DFT results

| crystal | system | functional | remark | NH binding energy Eb (vs. free radical, EF at the a-InGaZnO4 CBM, positive = bound) [eV] |
|---|---|---|---|---|
| O vacancy with added NH near the interface of amorphous Al2O3 on amorphous InGaZnO4 | z = 0.7 Å into amorphous InGaZnO4, with z = 0 at interface 2 | HSE | one site in one model; a lower structure may be missing; not checked against measurements | 4.87 |